Al(CH3)3(a) → Al(CH3)2(a) + CH3(a) on bromine-precovered molybdenum (321) at 6.3 Br nm⁻², 1.11 nm² cell; optB88-vdW//rev-vdW-DF2 (remark: the same calculation in rev-vdW-DF2 missed its lab check on clean surfaces' barriers); transition-state energy relative to the gas-phase reactant -0.37 eV
reaction Rh(cod)(Cp)* → Rh(Cp)* + cod* on Rh(211) precovered with 1.1 (Cp) per nm², 1.78 nm² cell, cod: 1,5-cyclooctadiene; rev-vdW-DF2 (remark: this method missed its lab check on clean surfaces' barriers; DFT didn't follow the whole path); transition-state energy relative to the gas-phase reactant -2.04 eV
NiCl2(ad) → NiCl(ad) + Cl(ad) on Al/Ni-terminated NiAl(110) precovered with 22.4 × 10¹⁴ Ni atoms/cm², 0.94 nm² cell; RPBE//rev-vdW-DF2 (remark: the saddle has no imaginary mode on a rigid slab; the surface itself rearranges; the program warned about an electronic state; the layer rearranges into a higher form than its reference, and a lower one may exist; the saddle is mainly another motion than the bond's breaking); transition-state energy relative to the gas-phase reactant -2.91 eV; ETS(covered) − ETS(clean), both relative to the gas phase -1.27 eV
CH3CH2I* → CH3CHI* + H* on Ru(0001) precovered with 0.6 cymene nm⁻², 1.59 nm² cell, cymene: p-cymene; RPBE//rev-vdW-DF2 (remark: any barrier to entering the layer is left out; only an estimate, as no saddle converged; further bonds break past the saddle; the top lies below the separated reactants or products); transition-state energy relative to the gas-phase reactant 0.44 eV
elementary step SiCl4* → SiCl3* + Cl* on NiSi2(111) (Si termination) with CH2CHCH2 pre-adsorbed at 5.2 per nm², 1.15 nm² cell; RPBE//rev-vdW-DF2 (remark: the layer has a lower arrangement that the search missed; the surface itself rearranges; the search may have missed a lower arrangement of the layer; the barrier may be too low, as DFT didn't follow the whole path); transition-state energy relative to the gas-phase reactant 3.42 eV
the reaction IrF6* → IrF5* + F* on Si-terminated IrSi(011) (axes b < a < c) precovered with 7.6 I per nm², 1.57 nm² cell; optB88-vdW//rev-vdW-DF2 (remark: the same calculation in rev-vdW-DF2 missed its lab check on clean surfaces' barriers; the layer rearranges into a higher form than its reference, and a lower one may exist; any barrier to entering the layer is left out); transition-state energy relative to the gas-phase reactant -2.25 eV
reaction Ir(MeCp)(cod)* → Ir(cyclo[CCH2CH2CHCHCH2CH2CH])(MeCp)* + H* on Ir(111) precovered with 7.4 O per nm², 1.61 nm² cell, cod: 1,5-cyclooctadiene; rev-vdW-DF2 (remark: this method missed its lab check on clean surfaces' barriers; any barrier to entering the layer is left out); transition-state energy relative to the gas-phase reactant 0.01 eV
CH3CH(CH2)CH3 elimination from Al(CH3CH(CH2)CH3)3* to Al(CH3CH(CH2)CH3)2* + CH3CH(CH2)CH3* on Al-terminated RuAl(100) with an Cl precoverage of 3.7 per nm², 1.61 nm² cell; RPBE//rev-vdW-DF2; transition-state energy relative to the gas-phase reactant 1.28 eV; ETS(covered) − ETS(clean), both relative to the gas phase 0.74 eV
SiH2Cl2(ads) → SiH2Cl(ads) + Cl(ads) on WSi2(112) (tetragonal, Si termination, Br precoverage 6.4 nm⁻²), 1.24 nm² cell; rev-vdW-DF2 (remark: this method missed its lab check on clean surfaces' barriers; the layer has a lower arrangement that the search missed; the surface itself rearranges); transition-state energy relative to the gas-phase reactant 1.51 eV; ETS(covered) − ETS(clean), both relative to the gas phase 1.41 eV
the reaction SiH3Cl* → SiH3* + Cl* on Si-terminated NbSi2(10-12) precovered with 7.8 CH3O per nm², 1.53 nm² cell; rev-vdW-DF2 (remark: this method missed its lab check on clean surfaces' barriers; the saddle has no imaginary mode on a rigid slab; the surface itself rearranges; the layer rearranges into a higher form than its reference, and a lower one may exist; the barrier may be too low, as DFT didn't follow the whole path); transition-state energy relative to the gas-phase reactant 1.56 eV
the reaction Cu(hfac)(cod)* → Cu(cod)* + hfac* on Al-terminated θ-CuAl2(001) precovered with 21.9 Cu per nm², 1.83 nm² cell, cod: 1,5-cyclooctadiene, hfac: hexafluoroacetylacetonate; r²SCAN+rVV10//rev-vdW-DF2 (remark: the same calculation in rev-vdW-DF2 missed its lab check on clean surfaces' barriers; the saddle has no imaginary mode on a rigid slab; the surface itself rearranges; counts from the reactant's rearranged layer; the layer is metastable; an earlier saddle may be higher; the top lies below the separated reactants or products); transition-state energy relative to the gas-phase reactant -2.76 eV
the reaction AlI3* → AlI2* + I* on Al/Rh-terminated RhAl(110) precovered with 11.9 F per nm², 1.01 nm² cell; optB88-vdW//rev-vdW-DF2 (remark: the same calculation in rev-vdW-DF2 missed its lab check on clean surfaces' barriers; the layer has a lower arrangement that the search missed; the saddle has no imaginary mode on a rigid slab; the surface itself rearranges; counts from the reactant's rearranged layer; may include a further rebuilding of the surface; any barrier to entering the layer is left out); transition-state energy relative to the gas-phase reactant -2.54 eV
reaction Si2H6* → 2 SiH3* on Ru/Si-terminated CsCl-type RuSi(110) precovered with 7.2 Cl per nm², 0.97 nm² cell; RPBE//rev-vdW-DF2 (remark: the surface itself rearranges; the layer rearranges into a higher form than its reference, and a lower one may exist; any barrier to entering the layer is left out); transition-state energy relative to the gas-phase reactant 0.54 eV
surface Si3H8 splitting into SiH3SiH2 and SiH3, all adsorbed, on Co/Si-terminated CoSi(100) precovered with 3.4 CH2CHCH2 per nm², 1.17 nm² cell; RPBE//rev-vdW-DF2 (remark: the barrier may be far too high, as the path may not begin at the reactant's lowest pose; the layer rearranges into a higher form than its reference, and a lower one may exist; a lower path, on which other bonds change too, may exist); transition-state energy relative to the gas-phase reactant 2.73 eV; ETS(covered) − ETS(clean), both relative to the gas phase 4.39 eV
reaction NiCp(NO)* → Ni(NO)* + (Cp)* on Ni-terminated δ-Ni2Si(100) (axes b < a < c) precovered with 22.9 Ni per nm², 1.05 nm² cell; r²SCAN+rVV10//rev-vdW-DF2 (remark: the same calculation in rev-vdW-DF2 missed its lab check on clean surfaces' barriers; the saddle has no imaginary mode on a rigid slab; may include the slab's own magnetism); transition-state energy relative to the gas-phase reactant -3.74 eV
MoOCl4(ads) → MoCl4(ads) + O(ads) on MoSi2(112) (tetragonal, Si termination, Mo precoverage 19.4 nm⁻²), 1.24 nm² cell; RPBE//rev-vdW-DF2 (remark: the barrier may be far too high, as the path may not begin at the reactant's lowest pose); transition-state energy relative to the gas-phase reactant -5.23 eV
the reaction Co(iPr-amd)2* → Co(iPr-amd)* + iPr-amd* on Si-terminated CoSi2(111) precovered with 4.0 I per nm², 1.49 nm² cell, iPr-amd: N,N'-diisopropylacetamidinate; r²SCAN+rVV10//rev-vdW-DF2 (remark: the same calculation in rev-vdW-DF2 missed its lab check on clean surfaces' barriers; a lower path may have been missed; any barrier to entering the layer is left out; may be bound too weakly, as this method favours another spin); transition-state energy relative to the gas-phase reactant -0.14 eV
Co(CH2CHCH2)(CO)3(ads) → Co(CH2CHCH)(CO)3(ads) + H(ads) on the Co(0001) surface; rev-vdW-DF2 (remark: this method missed its lab check; it probably has a faster way to split); transition-state energy relative to the gas-phase reactant -2.15 eV
loss of SiH3 from adsorbed SiH3CH3, giving CH3* and SiH3*, on Si-terminated TaSi2(10-12) already carrying 7.9 CH3O per nm², 1.53 nm² cell; RPBE//rev-vdW-DF2 (remark: the layer has a lower arrangement that the search missed; the barrier may be too high, as the path starts above the reactants' lowest state; the surface itself rearranges; counts from the reactant's rearranged layer; the top may be too high, as its layer is in a higher form than the reactant's; the search may have missed a lower arrangement of the layer; may include a further rebuilding of the surface); transition-state energy relative to the gas-phase reactant 5.21 eV
dissociation step Al(CH3)2Cl(ad) → Al(CH3)Cl(ad) + CH3(ad) on Al/Ir-terminated IrAl(110) precovered with 15.6 × 10¹⁴ Ir atoms/cm², 1.02 nm² cell; optB88-vdW//rev-vdW-DF2 (remark: the same calculation in rev-vdW-DF2 missed its lab check on clean surfaces' barriers; further bonds break past the saddle); transition-state energy relative to the gas-phase reactant -2.31 eV
the reaction MoO2Cl2* → MoO2Cl* + Cl* on Si-terminated Mo3Si(110) precovered with 7.4 Cl per nm², 1.35 nm² cell; RPBE//rev-vdW-DF2 (remark: the barrier may be too high, as the path starts above the reactants' lowest state; the layer rearranges into a higher form than its reference, and a lower one may exist; the saddle is mainly another motion than the bond's breaking); transition-state energy relative to the gas-phase reactant 3.28 eV; ETS(covered) − ETS(clean), both relative to the gas phase 4.26 eV
reaction AlCl3* → AlCl2* + Cl* on Al-terminated γ-TiAl(110) precovered with 8.8 Cl per nm², 1.37 nm² cell; rev-vdW-DF2 (remark: this method missed its lab check on clean surfaces' barriers; the layer has a lower arrangement that the search missed; the surface itself rearranges; the layer rearranges into a higher form than its reference, and a lower one may exist; the search may have missed a lower arrangement of the layer; may include a further rebuilding of the surface; the layer is metastable; only an estimate, as no saddle converged); transition-state energy relative to the gas-phase reactant 0.36 eV; ETS(covered) − ETS(clean), both relative to the gas phase 2.14 eV
the reaction Al(CH3)2Cl* → Al(CH3)2* + Cl* on Al-terminated Al3Ti(110) precovered with 6.4 I per nm², 1.4 nm² cell; RPBE//rev-vdW-DF2 (remark: the layer has a lower arrangement that the search missed; the saddle has no imaginary mode on a rigid slab; the surface itself rearranges; counts from the reactant's rearranged layer; the top may be too high, as its layer is in a higher form than the reactant's); transition-state energy relative to the gas-phase reactant 1.51 eV
F loss from SiFI3* to give SiI3* and F* on the Si-terminated (210) facet of HfSi (axis convention b < c < a); RPBE//rev-vdW-DF2 (remark: it probably has a faster way to split); transition-state energy relative to the gas-phase reactant -0.01 eV